adsorbed SiH3SiH2SiH2 on iPr-amd-precovered (1.3 nm⁻²) Co/Si-terminated CoSi(100), 1.56 nm² cell, iPr-amd: N,N'-diisopropylacetamidinate | RPBE//rev-vdW-DF2 (remark: the same calculation in rev-vdW-DF2 missed its lab check on clean surfaces) | energy of formation from SiH4(g) and H2(g): -0.79 eV